- CH₃CH₂NHCH₃/Rh(111) adsorption system: r²SCAN+rVV10//rev-vdW-DF2 (remark: the same calculation in rev-vdW-DF2 missed its lab check; the slab's lower magnetic state isn't used) binding energy to the surface (negative if bound) -1.66 eV, E_form (ref. CH₄(g), NH₃(g), H₂(g)) 1.08 eV
- monoclinic zirconium dioxide (space group P2₁/c, #14), substitutional Si on the Zr site, most stable configuration of each charge state: HSE06 hybrid DFT (remark: the supercell may bias an open shell's anisotropy; it may have changed its form; not checked against measurements) thermodynamic transition level ε(+1/0) relative to the valence band maximum under -2% biaxial strain in the (001) plane 0.964 eV
- amorphous In-Ga-Zn-O (In:Ga:Zn = 5:1:3), In atom (bonded to 5 O and 1 H; to 6 O without the defect; 1.99 Å from the defect) at an O vacancy holding two H (charge +2; as one H on metal and a hydroxyl; the missing O was bonded to 2 In and 1 Zn; nearest metals In at 2.0 Å, In at 2.1 Å, Zn at 2.3 Å, In at 3.2 Å and Zn at 3.3 Å): r2SCAN meta-GGA (remark: not checked against measurements; a learned potential made the glass; without the cell's charged background, about 0.2 eV higher per unit of positive charge; with the core hole its sign may differ) In 1s BE shift (initial state only) vs. mean In BE of the defect-free film 0.41 eV, defect-induced initial-state shift in the In 1s binding energy of the same atom 0.66 eV
- the aqueous oxidation of the Ge-Ge bond of GeH3-GeH3 (a cluster model of germanium) by H2O2, 3 further explicit waters, etchant at 1 mol/L, one-step oxidation: PBE0-D3(BJ)/SMD//B3LYP-D4 (remark: this method missed its lab check; the change with temperature is unreliable; B3LYP-D4 and ωB97M-V disagree, so the saddle may be misplaced; ωB97M-V's barriers for Ge and SiGe are far above those from measured etch rates) decadic logarithm of the Eyring–Polanyi rate per bond in s⁻¹ at 80 °C with etchant at 1 mol dm⁻³ -11.6